Simulation summary

* Ir (#225), F–vacancy complex, exposed to HF and H₂ at 1 bar each, equilibrium vacancy population, compound formation suppressed: r²SCAN (remark: not checked against measurements) log10 of the solubility in F atoms per host atom (100 °C) -63.8, log10 of the solubility in F atoms per host atom (400 °C) -36.8, log10 of the solubility in F atoms per host atom (800 °C) -24.1
* Ti (P63/mmc), F trapped at a vacancy, vacancies in equilibrium, under 1 bar of F2, if no compound forms: r2SCAN+rVV10 on rescaled r2SCAN geometries (remark: not checked against measurements; beyond the dilute limit, so only a formal value) log10 of the solubility in F atoms per host atom (100 °C) 27.1, log10 of the solubility in F atoms per host atom (400 °C) 13.5, log10 of the solubility in F atoms per host atom (800 °C) 7.2
* Ni₃Si (#221), interstitial fluorine, p(F₂) = 1 bar, compound formation neglected: r2SCAN+rVV10 on rescaled r2SCAN geometries (remark: not checked against measurements) log10 of the solubility in F atoms per host atom (100 °C) -27.8, log10 of the solubility in F atoms per host atom (400 °C) -17.3, log10 of the solubility in F atoms per host atom (800 °C) -12.4
* ScAl (Pm-3m), interstitial F, under 1 bar of F2, if no compound forms: RPBE on rescaled r2SCAN geometries (remark: not checked against measurements; beyond the dilute limit, so only a formal value) log10 of the solubility in F atoms per host atom (100 °C) 30.3, log10 of the solubility in F atoms per host atom (400 °C) 15.3, log10 of the solubility in F atoms per host atom (800 °C) 8.4
* Al₃Ru₂ (#139), interstitial fluorine, p(F₂) = 1 bar, compound formation neglected: r²SCAN (remark: not checked against measurements) log10 of the solubility in F atoms per host atom (800 °C) -2.2
* TiSi2 (Fddd), interstitial F, under 1 bar of F2, if no compound forms: RPBE on rescaled r2SCAN geometries (remark: not checked against measurements) log10 of the solubility in F atoms per host atom (100 °C) -9.2, log10 of the solubility in F atoms per host atom (400 °C) -6.9, log10 of the solubility in F atoms per host atom (800 °C) -5.7
* CoSi (#198), interstitial fluorine, p(F₂) = 1 bar, compound formation neglected: r²SCAN (remark: not checked against measurements) log10 of the solubility in F atoms per host atom (100 °C) -43.4, log10 of the solubility in F atoms per host atom (400 °C) -26.0, log10 of the solubility in F atoms per host atom (800 °C) -17.8
* Ag (#225), interstitial fluorine, HF and H₂ partial pressures of 1 bar each, compound formation neglected: r2SCAN+rVV10 on rescaled r2SCAN geometries (remark: not checked against measurements) log10 of the solubility in F atoms per host atom (100 °C) -24.7, log10 of the solubility in F atoms per host atom (400 °C) -15.6, log10 of the solubility in F atoms per host atom (800 °C) -11.3
* Si₂Ta (#180), interstitial fluorine, p(F₂) = 1 bar, compound formation neglected: PBEsol on rescaled r2SCAN geometries (remark: not checked against measurements) log10 of the solubility in F atoms per host atom (100 °C) -19.0, log10 of the solubility in F atoms per host atom (400 °C) -12.4, log10 of the solubility in F atoms per host atom (800 °C) -9.2
* NTi₂ (#136), interstitial fluorine, p(F₂) = 1 bar, compound formation neglected: PBEsol on rescaled r2SCAN geometries (remark: not checked against measurements; beyond the dilute limit, so only a formal value) log10 of the solubility in F atoms per host atom (100 °C) 29.3, log10 of the solubility in F atoms per host atom (400 °C) 14.4, log10 of the solubility in F atoms per host atom (800 °C) 7.6
* Ru (#194), F–vacancy complex, equilibrium vacancies, 1 bar F₂, compound formation excluded: r2SCAN+rVV10 on rescaled r2SCAN geometries (remark: not checked against measurements) log10 of the solubility in F atoms per host atom (100 °C) -27.1, log10 of the solubility in F atoms per host atom (400 °C) -16.7, log10 of the solubility in F atoms per host atom (800 °C) -11.8
* NTi (#225), interstitial fluorine, p(F₂) = 1 bar, compound formation neglected: PBEsol on rescaled r2SCAN geometries (remark: not checked against measurements) log10 of the solubility in F atoms per host atom (100 °C) -42.6, log10 of the solubility in F atoms per host atom (400 °C) -25.8, log10 of the solubility in F atoms per host atom (800 °C) -18.0